HSE06 on r²SCAN geometries predicts that an In atom (neighbours O at 2.14, 2.14, 2.17, 2.20, 2.25 and 2.25 Å; nearest metal Zn at 2.89 Å; 5.0 Å from the defect) at an O vacancy holding one H (charge 0; as H on metal; the missing O was bonded to 1 In, 1 Ga and 1 Zn; nearest metals Zn at 1.7 Å, Ga at 1.8 Å, In at 2.3 Å, Zn at 3.4 Å and Zn at 3.5 Å) in a-InGaZnO (In:Ga:Zn = 5:1:6) (remark: a learned potential made the glass; it may ionize in a larger cell; this form is never the stable one in HSE06) has a local s spin magnetization inside the PAW sphere of 0.003 electrons, a p-projected spin density integrated over the atomic PAW sphere of 0.004 electrons and a net spin of d character in the atom's projector augmented-wave sphere of 0.002 electrons.

LAK on r²SCAN geometries predicts that an H atom (neighbours Zn at 1.63 Å (which has 3 O), Zn at 1.70 Å (3 O); nearest O at 2.79 and 2.89 Å) at an O vacancy holding one H (charge 0; as H on metal; the missing O was bonded to 4 Zn; nearest metals Zn at 1.8 Å, Zn at 2.2 Å, Zn at 2.8 Å, Zn at 2.9 Å and In at 3.4 Å) in a-InGaZnO (In:Ga:Zn = 1:3:6) (remark: a learned potential made the glass; it may ionize in a larger cell; this form is never the stable one in HSE06) has a local s spin magnetization inside the PAW sphere of 0.004 electrons.

HSE06 on r²SCAN geometries predicts that an O atom (neighbours Ga at 1.90 Å (which has 4 O), Ga at 1.91 Å (3 O), In at 2.08 Å (4 O); 2.65 Å from the defect) at an O vacancy holding one H (charge 0; as H on metal; the missing O was bonded to 3 Ga; nearest metals Ga at 1.8 Å, Ga at 2.1 Å, Ga at 2.3 Å, Zn at 2.8 Å and Ga at 3.1 Å) in amorphous In-Ga-Zn oxide (In:Ga:Zn = 1:4:1) (remark: a learned potential made the glass; this form is never the stable one in HSE06) has a local s spin magnetization inside the PAW sphere of 0.007 electrons and a p-projected spin density integrated over the atomic PAW sphere of 0.039 electrons.

LAK on r²SCAN geometries predicts that an H atom (neighbours Ga at 1.56 Å (which has 3 O); nearest O at 2.51 and 2.71 Å) at an O vacancy holding one H (charge 0; as H on metal; the missing O was bonded to 3 Ga; nearest metals Ga at 1.7 Å, Ga at 2.5 Å, Ga at 2.7 Å, Ga at 3.2 Å and Ga at 3.7 Å) in amorphous Ga2O3 (remark: a learned potential made the glass; this form is never the stable one in HSE06) has a local s spin magnetization inside the PAW sphere of 0.006 electrons.

HSE06 on r²SCAN geometries gives a Zn atom (neighbours O at 1.93, 1.93 and 2.08 Å; nearest metal Ga at 2.81 Å; 2.14 Å from the defect) at an O vacancy with one H 2.0 Å away (charge 0; as H on metal; the missing O was bonded to 2 Ga and 1 Zn; the metals nearest to the vacant site are Ga at 1.6 Å, Zn at 2.1 Å, Ga at 2.3 Å, Ga at 3.1 Å and Zn at 3.1 Å) in a-InGaZnO (In:Ga:Zn = 1:2:1) (remark: a learned potential made the glass; this form is never the stable one in HSE06) a local s spin magnetization inside the PAW sphere of 0.052 electrons, a p-projected spin density integrated over the atomic PAW sphere of 0.053 electrons and a net spin of d character in the atom's projector augmented-wave sphere of 0.010 electrons.

LAK on r²SCAN geometries predicts that a Ga atom (neighbours O at 1.85, 1.92, 1.94, 2.05 and 2.08 Å; nearest metal Ga at 2.79 Å; 5.01 Å from the defect) at an O vacancy holding one H (charge 0; as H on metal; the missing O was bonded to 4 Zn; nearest metals Zn at 1.5 Å, Zn at 1.6 Å, Zn at 1.8 Å, Zn at 2.4 Å and Zn at 3.5 Å) in amorphous Ga-Zn oxide (Ga:Zn = 1:2) (remark: a learned potential made the glass; this form is never the stable one in HSE06) has a local s spin magnetization inside the PAW sphere of 0.002 electrons, a p-projected spin density integrated over the atomic PAW sphere of 0.002 electrons and a net spin of d character in the atom's projector augmented-wave sphere of 0.001 electrons.

r2SCAN predicts that an H atom (neighbours Ga at 1.60 Å (which has 3 O); nearest O at 2.69 and 2.76 Å) at an O vacancy holding one H (charge 0; as H on metal; the missing O was bonded to 2 Ga and 1 Zn; nearest metals Ga at 1.8 Å, Ga at 2.0 Å, Zn at 2.4 Å, Ga at 3.6 Å and Ga at 3.6 Å) in amorphous Ga-Zn oxide (Ga:Zn = 2:1) (remark: a learned potential made the glass; it may ionize in a larger cell; this form is never the stable one in HSE06) has a local s spin magnetization inside the PAW sphere of 0.005 electrons.

LAK on r²SCAN geometries gives a Ga atom (neighbours O at 1.83, 1.85, 1.86 and 1.89 Å; nearest metal Zn at 3.12 Å; 2.65 Å from the defect) at interstitial H (charge 0; as unbonded H; nearest metals Zn at 2.4 Å, Ga at 2.6 Å, Ga at 2.7 Å, Ga at 2.7 Å and Ga at 2.8 Å) in a-Ga-Zn-O (cation ratio Ga:Zn = 5:1) (remark: a learned potential made the glass; this form is never the stable one in HSE06) a local s spin magnetization inside the PAW sphere of -0.002 electrons, a p-projected spin density integrated over the atomic PAW sphere of -0.004 electrons and a net spin of d character in the atom's projector augmented-wave sphere of -0.001 electrons.